* GaGe2Si4As in Pmm2: DFT-r2SCAN shear modulus 59 GPa, Young's modulus 144 GPa
* Zr5ReOs4 in R-3m: r²SCAN, Reuss's bound at 300 K Reuss bulk modulus at 300 K by r2SCAN 211.9 GPa
* TiCs4O4 in P-1: DFT-r2SCAN density 4.65 g/cm³, energy above competing phases -29 meV/atom, cohesive energy 4.30 eV/atom
* Sn3InGeTe5 in R3m: r²SCAN+rVV10 density 6.53 g/cm³, energy above competing phases 44 meV/atom, cohesive energy 3.20 eV/atom, states at Fermi level 0.28 per eV per atom